Computed values

BaRuZn2Ga in P4/mmm
functional: DFT (r2SCAN)
bare Drude plasma energy: 3.92 eV
lowest of the three principal unscreened plasma energies: 3.58 eV
first (lowest) plasmon energy: 11.98 eV
interband transition threshold: 0.49 eV
α_s (opaque sample): 61 %
T_lum (film thickness 10 nm): 42 %

MgBi2 in C2/m
functional: r2SCAN+rVV10
bare Drude plasma energy: 5.85 eV
lowest of the three principal unscreened plasma energies: 3.05 eV
first (lowest) plasmon energy: 13.05 eV
plasmonic quality factor −ε_1/ε_2 at 633 nm: 0.24
α_s (opaque sample): 32 %
T_lum (film thickness 10 nm): 16 %